| formula | space group | method | remark | mixing energy relative to Li2Se and Li2S in the Fm-3m structure [meV per atom] |
|---|---|---|---|---|
| ordered Li2Se0.5S0.5 | P4/mmm | HSE06 | doubtful: it includes the strain energy of another functional's geometry | 6.759 |